First-principles data

When ordered GeS1.25Te0.25Se0.5 (Cm) is calculated with PET-OMat-S (machine-learned potential), the shear modulus (Hill average) is 9.57 GPa, the Young's modulus (Hill average) is 26.80 GPa, the Poisson's ratio (Hill average) is 0.400, the longitudinal speed of sound in a polycrystal is 3.527 km/s, the transverse speed of sound in a polycrystal is 1.442 km/s and the elastic Debye temperature is 173.1 K.
We ran PET-OMat-S (machine-learned potential) on YAlN2 (P3m1) and found that its shear modulus (Hill average) is 40.82 GPa, its Young's modulus (Hill average) is 110.8 GPa, its elastic constant C11 is 180.3 GPa, its elastic constant C12 is 93.96 GPa, its elastic constant C13 is 103.9 GPa and its elastic constant C33 is 197.6 GPa.
When HfCoPdSi2 (I-4m2) is calculated with MACE-MPA-0 (machine-learned potential), the shear modulus (Hill average) is 70.69 GPa, the Young's modulus (Hill average) is 188.4 GPa, the elastic constant C11 is 239.4 GPa, the elastic constant C12 is 138.5 GPa, the elastic constant C13 is 156.8 GPa and the elastic constant C33 is 332.5 GPa.
When GeCr2O4 (Fd-3m) is calculated with SevenNet-l3i5 (machine-learned potential) (remark: not the ground state), the shear modulus (Hill average) is 14.55 GPa, the Young's modulus (Hill average) is 42.61 GPa, the elastic constant C11 is 228.6 GPa, the elastic constant C12 is 185.4 GPa and the elastic constant C44 is 11.11 GPa.
We ran DFT-PBE on hexagonal tungsten silicide (P6_222) and found that its shear modulus (Hill average) is 147.6 GPa, its Young's modulus (Hill average) is 362.2 GPa, its elastic constant C11 is 423.9 GPa, its elastic constant C12 is 79.72 GPa, its elastic constant C13 is 143.0 GPa and its elastic constant C33 is 414.1 GPa. In experiments on WSi2 (I4/mmm), the shear modulus is 204 GPa and the Young's modulus is 468 GPa.
We ran PET-OMAD-S (machine-learned potential) on GaAlNP (P3m1) and found that its shear modulus (Hill average) is 46.02 GPa, its Young's modulus (Hill average) is 121.1 GPa, its elastic constant C11 is 156.1 GPa, its elastic constant C12 is 77.64 GPa, its elastic constant C13 is 71.26 GPa and its elastic constant C33 is 253.9 GPa.
When anatase-type ZrO2 (I41/amd) is calculated with DFT (LDA), the shear modulus (Hill average) is 33.54 GPa, the Young's modulus (Hill average) is 95.10 GPa, the energy relative to the P21/c structure is 102.8 meV/atom, the Poisson's ratio (Hill average) is 0.418 and the longitudinal speed of sound in a polycrystal is 6.975 km/s. As measured, ZrO2 (monoclinic, P21/c) has a Poisson's ratio of 0.3 (ceramic). As measured, ZrO2 (phase not stated) has a shear modulus of 95 GPa (ceramic, 298 K, dense, CaO-stabilised), a Young's modulus of 205 GPa (298 K) and a longitudinal speed of sound of 7020 m/s (ceramic, sample density 5.70 g/cm3).
We ran CHGNet 0.3.0 (machine-learned potential) on cubic Pt3Al and found that its shear modulus (Hill average) is 28.82 GPa, its Young's modulus (Hill average) is 82.51 GPa, its elastic constant C11 is 235.2 GPa, its elastic constant C12 is 182.6 GPa, its elastic constant C44 is 30.62 GPa and its Poisson's ratio (Hill average) is 0.431.